First-principles data

According to PBEsol, CHf5N4 (R-3m, No. 166) has a DOS within ~0.2 eV of EF of 0.303 states/eV per atom.
According to PBE, HfN6Ta5 (P-31m, No. 162) has a DOS within ~0.4 eV of EF of 0.299 states/eV per atom.
According to rev-vdW-DF2, AsB8N7 (Fmm2, No. 42) has a density of 2.696 g/cc, a mean nearest-neighbour distance of 1.497 angstrom, an a-axis lattice constant of 5.267 angstrom, a lattice constant b of 13.30 angstrom, a c of 9.122 angstrom and an average distance from the As site to its 3 nearest neighbors of 1.744 angstrom.
According to PBEsol, MgTi2O4 (Fd-3m) (-1% biaxial strain in the (001) plane) (remark: doubtful) has an elastic strain energy of 1.528 meV atom⁻¹ and a mean biaxial stress (tension positive) of -2.051 GPa.
At the EAM (force field) level, CoNiPt2 (Cmmm, No. 65) (+0.75% biaxial strain parallel to (100)) (remark: not the ground state) shows a mean atomic volume of 13 Å3/atom.
At the PBE level, Ba2O6RuTa (P4/mmm, No. 123) shows a DOS within ~0.2 eV of EF of 0.290 states/eV per atom, a spin polarization ratio near the Fermi energy of -37.65 % and a largest local magnetic moment (spin contribution) of 0.766 μB.
At the PBEsol level, O8Ti3Zr (C222, No. 21) (applied [100]–[010] shear of +3.6%) (remark: doubtful: the cells may differ in a second way, such as a distortion that only some of them made, so their differences needn't come from the stated change) shows a directionally averaged hole effective mass (harmonic mean) of 2.584 m0.
According to LDA, YSc2In2N5 (Imm2) (+2% biaxial strain in the (001) plane, other dimensions held) has a calculated Eg^dir of 0.996 eV.